DFT results

At the r²SCAN+rVV10 level, AuClF2 (space group Pnna, orthorhombic) shows a formation enthalpy of -0.95 eV/atom. At the r²SCAN level, Mg2InNbN4 (space group Pmn21, orthorhombic) shows a formation enthalpy of -0.92 eV/atom. According to r²SCAN, CaMg4Si3 (space group P4/mmm, tetragonal) has a formation enthalpy of -0.28 eV/atom. At the r²SCAN+rVV10 level, C11H18O3 (space group P21, monoclinic) shows a formation enthalpy of -0.28 eV/atom. According to r²SCAN, Hf4As3P (space group P-3m1, trigonal) has a formation enthalpy of -1.25 eV/atom. At the r²SCAN+U level, Cs2CuNi3F12 (space group R-3m, rhombohedral) shows a formation enthalpy of -2.34 eV/atom. At the r²SCAN level, Sr2PtAg (space group P4/mmm, tetragonal) shows a formation enthalpy of -0.55 eV/atom. At the r²SCAN level, LaYScMg (space group F-43m) shows a formation enthalpy of 0.02 eV/atom. At the r²SCAN level, MgAg8 (space group I4/mmm) shows a formation enthalpy of -0.05 eV/atom. According to r²SCAN+rVV10, Fr2NaMnAs2 (space group Ibam, orthorhombic) has a formation enthalpy of -0.57 eV/atom. According to r²SCAN, ZrNi2Pt (space group P4/mmm, tetragonal) has a formation enthalpy of -0.68 eV/atom. At the r²SCAN level, Ba3Au2Zn2 (space group Immm, orthorhombic) shows a formation enthalpy of -0.54 eV/atom.